Computed values

non-crystalline InGaZnO₄ formed by cooling at 270 kelvin per picosecond, O atom (bonded to 1 In, 1 Ga and 2 Zn; 2.80 Å from the defect) at an O vacancy (charge 0; the missing O was bonded to 2 Ga and 1 Zn; nearest metals Zn at 1.6 Å, Ga at 1.8 Å, Ga at 1.8 Å, Zn at 3.2 Å and In at 3.4 Å) by r2SCAN (remark: not checked against measurements; a learned potential made the glass; with the core hole its sign may differ) → O 1s binding energy shift in the initial-state approximation, relative to the O mean in the pristine film -0.21 eV, initial-state O 1s core-level binding energy shift relative to the same atom in the defect-free structure 0.19 eV
amorphous oxide with a metal composition of In:Ga:Zn = 4:1:1, O atom (bonded to 2 In and 2 Zn; 3.71 Å from the defect) at interstitial H (charge -1; as H on metal; nearest metals Zn at 1.8 Å, In at 1.8 Å, In at 2.8 Å, Ga at 2.9 Å and In at 3.0 Å) by LAK on r²SCAN geometries (remark: such values missed their lab check; a learned potential made the glass; usually not the lowest form at this charge) → electric quadrupole coupling constant C_Q of the O-17 nucleus 2.56 MHz
Ge atom inserted into amorphous Al₂O₃, q = +2, midgap Fermi level, mean over the most stable site in each supercell by HSE06 on r²SCAN geometries (remark: not checked against measurements; a learned potential made the glass) → incorporation energy relative to an isolated Ge atom -2.74 eV
AcOOH oxidation in aqueous medium of the Si–Ge bond in a cluster mimicking SiGe beneath a native oxide film (Si(OSiH₃)₂(GeH₃)-GeH₃), 3 additional explicit water molecules, 1 M etchant, stepwise oxidation by r²SCAN-D4/SMD//B3LYP-D4 (remark: this method missed its lab check) → Gibbs free energy of the reactant complex relative to the separated reactants at 25 °C 24.2 kJ mol⁻¹, relative Gibbs energy of the intermediate adduct (25 °C, separated reactants taken as zero) 54.1 kJ mol⁻¹, Gibbs energy of the second transition state relative to the separated reactants (Ge-O forms, Si-Ge breaks, O-O breaks and 2 H transfers, 25 °C) 44.0 kJ/mol, Gibbs free energy change from the separated reactants to the product complex at 25 °C -440.5 kJ mol⁻¹